Simulation summary

## LaIrZn in No. 187, +2.4% uniaxial deformation along [1-100], cell otherwise fixed
r2SCAN results
mean nearest-neighbour distance: 2.752 Å
minimum first-shell coordination distance d_min of Ir: 2.525 Å
distance from iridium to the furthest atom in its first coordination sphere: 2.536 Å

## Ag7Sn in No. 225, +1.5% biaxial (111) strain at constant perpendicular cell length
r2SCAN results
mean nearest-neighbour distance: 2.955 Å
minimum first-shell coordination distance d_min of Ag: 2.955 Å
distance from silver to the furthest atom in its first coordination sphere: 2.985 Å

## cubic potassium tantalate, +2% uniaxial deformation along [111], cell otherwise fixed
r2SCAN results
mean nearest-neighbour distance: 2.171 Å
minimum first-shell coordination distance d_min of Ta: 2.008 Å
distance from tantalum to the furthest atom in its first coordination sphere: 2.008 Å

## Ga2AlN3 in No. 119, -2.25% biaxial (110) strain at constant perpendicular cell length
r2SCAN results
mean nearest-neighbour distance: 1.892 Å
minimum first-shell coordination distance d_min of Al: 1.866 Å
distance from aluminum to the furthest atom in its first coordination sphere: 1.866 Å

## VAl in No. 11, cell parameters taken from NbAl
r2SCAN results
mean nearest-neighbour distance: 2.631 Å
average distance from the V site to its 12 nearest neighbors: 2.875 Å

## Pb3SiO8 in Cmmm, on the lattice of Sn3SiO8
r2SCAN results
mean nearest-neighbour distance: 1.873 Å
average distance from the Pb site to its 6 nearest neighbors: 2.083 Å

## AuAlS2 in P3m1, on the lattice of AgAlS2
HSE06 results
mean nearest-neighbour distance: 2.377 Å
average distance from the Au site to its 4 nearest neighbors: 2.669 Å

## fluorite calcium fluoride, under +2.25% shear between [110] and [001]
r2SCAN results
mean nearest-neighbour distance: 2.338 Å
minimum first-shell coordination distance d_min of F: 2.338 Å
distance from fluorine to the furthest atom in its first coordination sphere: 2.374 Å

## SrSnS2 in No. 8, cell parameters taken from SrSnSe2
HSE06 results
mean nearest-neighbour distance: 2.724 Å
average distance from the S site to its 6 nearest neighbors: 3.117 Å

## Ga6AsP2Sb3 in No. 12, cell parameters taken from In6AsP2Sb3
r2SCAN results
mean nearest-neighbour distance: 2.654 Å
average distance from the Ga site to its 6 nearest neighbors: 2.923 Å

## HfFeIrIn in No. 216, +2.4% biaxial (110) strain at constant perpendicular cell length
r2SCAN results
mean nearest-neighbour distance: 2.766 Å
minimum first-shell coordination distance d_min of Fe: 2.764 Å
distance from iron to the furthest atom in its first coordination sphere: 2.817 Å

## SrZnAs in No. 12, cell parameters taken from SrZnP
HSE06 results
mean nearest-neighbour distance: 2.708 Å
average distance from the As site to its 3 nearest neighbors: 2.606 Å

## MgCdZnS3 in P3m1, -3.6% biaxial strain in the (0001) plane, other dimensions held
r2SCAN results
mean nearest-neighbour distance: 2.356 Å
minimum first-shell coordination distance d_min of Cd: 2.469 Å
distance from cadmium to the furthest atom in its first coordination sphere: 2.479 Å

## ordered GaP0.5As0.5 in No. 156, +1% biaxial (0001) strain at constant perpendicular cell length
r2SCAN results
mean nearest-neighbour distance: 2.401 Å
minimum first-shell coordination distance d_min of P: 2.378 Å
distance from phosphorus to the furthest atom in its first coordination sphere: 2.407 Å

## Ti3RuCN3 in No. 160, cell parameters taken from Ti3NbCN3
PBEsol results
mean nearest-neighbour distance: 2.052 Å
average distance from the Ru site to its 6 nearest neighbors: 2.209 Å

## Cd2HgMgSe4 in No. 25, cell parameters taken from Cd2HgMgS4
HSE06 results
mean nearest-neighbour distance: 2.501 Å
average distance from the Se site to its 4 nearest neighbors: 2.529 Å

## Ba2SrWO6 in No. 225, cell parameters taken from Ba2SrSeO6
r2SCAN results
mean nearest-neighbour distance: 2.149 Å
average distance from the W site to its 6 nearest neighbors: 1.894 Å

## W3IrPt2 in No. 123, cell parameters taken from Nb3IrPt2
r2SCAN results
mean nearest-neighbour distance: 2.805 Å
average distance from the W site to its 12 nearest neighbors: 2.833 Å

## SrBO3 in No. 1, cell parameters taken from BaBO3
r2SCAN results
mean nearest-neighbour distance: 1.614 Å
first-shell ⟨d⟩ at the Sr site: 2.715 Å

## Mn2CoSn in No. 216, +2.4% uniaxial deformation along [111], cell otherwise fixed
r2SCAN results
mean nearest-neighbour distance: 2.686 Å
minimum first-shell coordination distance d_min of Sn: 2.698 Å
distance from tin to the furthest atom in its first coordination sphere: 2.739 Å

## NbPtGe in No. 186, cell parameters taken from ZrPtGe
r2SCAN results
mean nearest-neighbour distance: 2.650 Å
average distance from the Nb site to its 14 nearest neighbors: 3.066 Å

## NiCrF6 in No. 148, cell parameters taken from NiMoF6
HSE06 results
mean nearest-neighbour distance: 1.852 Å
average distance from the Cr site to its 6 nearest neighbors: 1.826 Å

## Al6N2PAs3 in No. 156, cell parameters taken from Ga6N2PAs3
r2SCAN results
mean nearest-neighbour distance: 2.183 Å
first-shell ⟨d⟩ at the Al site: 2.290 Å

## TiZnNi6 in Cmmm, on the lattice of ZrTiNi6
r2SCAN results
mean nearest-neighbour distance: 2.570 Å
average distance from the Zn site to its 12 nearest neighbors: 2.581 Å

## HfPbGe2O8 in No. 47, cell parameters taken from HfSnGe2O8
r2SCAN results
mean nearest-neighbour distance: 1.909 Å
average distance from the Pb site to its 6 nearest neighbors: 2.095 Å

## OsSi4As4 in P1, on the lattice of OsSi4P4
r2SCAN results
mean nearest-neighbour distance: 2.277 Å
average distance from the As site to its 4 nearest neighbors: 2.340 Å

## BaAg2Se2 in No. 164, cell parameters taken from SrAg2Se2
HSE06 results
mean nearest-neighbour distance: 2.803 Å
average distance from the Ba site to its 6 nearest neighbors: 3.168 Å

## Ba2TlIO6 in No. 146, cell parameters taken from Sr2TlIO6
r2SCAN results
mean nearest-neighbour distance: 2.125 Å
average distance from the Ba site to its 6 nearest neighbors: 2.867 Å

## RhPt2Cu in Pmmm, on the lattice of CoPt2Cu
PBEsol results
mean nearest-neighbour distance: 2.615 Å
average distance from the Rh site to its 12 nearest neighbors: 2.659 Å

## Ta2NbAsB2 in Amm2, on the lattice of Ta2NbAsP2
r2SCAN results
mean nearest-neighbour distance: 2.452 Å
average distance from the B site to its 6 nearest neighbors: 2.501 Å

## VO in P4/nmm, +2.25% shear strain between [100] and [001]
PBEsol results
mean nearest-neighbour distance: 2.036 Å
minimum first-shell coordination distance d_min of O: 2.036 Å
distance from oxygen to the furthest atom in its first coordination sphere: 2.118 Å

## AuBr in I41/amd
r2SCAN results
remark: doubtful
mean nearest-neighbour distance: 2.424 Å
average distance from the Br site to its 2 nearest neighbors: 2.424 Å